Y2PbSi in Amm2 was studied in PBEsol, where its computed band gap equals 0.0 eV. AlSCl in P21/m, No. 11 was studied in DD-RSH-CAM, where its computed band gap equals 6.2 eV.